DFT results

At the rev-vdW-DF2 level, aluminum replacing one silicon atom 4.5 Å beneath the tetragonal MoSi2(110) surface terminated by molybdenum and silicon (remark: this method missed its lab check on pure metals) shows a formation energy of substitutional Al on the Si site (referenced to the elemental solids) of 0.18 eV.

At the RPBE on rescaled rev-vdW-DF2 geometries level, the F_Cu defect 3.6 Å below the Cu(100) surface (remark: the same calculation in rev-vdW-DF2 missed its lab check on pure metals) shows a formation energy of substitutional F on the Cu site relative to HF(g) − 1/2 H2(g) and Cu(s) of 2.16 eV and an energy of the impurity at this site relative to the same kind of site 5.4 Å deep (negative means more stable here) of 0.06 eV.

According to r²SCAN+rVV10 on rescaled rev-vdW-DF2 geometries, H in place of one Ir atom 0.3 Å below the Al/Ir-terminated IrAl(110) surface (H sits at the side of the vacancy, whose formation is included) (remark: the same calculation in rev-vdW-DF2 missed its lab check on pure metals) has a substitution energy (H taken from gaseous ½ H2, Ir returned to solid Ir) of 0.88 eV and an energy of the impurity at this site relative to the same kind of site 4.4 Å deep (negative means more stable here) of -1.17 eV.

According to RPBE on rescaled rev-vdW-DF2 geometries, one P atom filling a single Si vacancy 3.8 Å beneath the Co/Si-terminated (110) facet of CoSi2 (remark: the same calculation in rev-vdW-DF2 missed its lab check on pure metals) has a substitution energy E_sub with PH3 gas minus 3/2 H2 as the P reservoir and solid Si as the Si reservoir of 0.27 eV.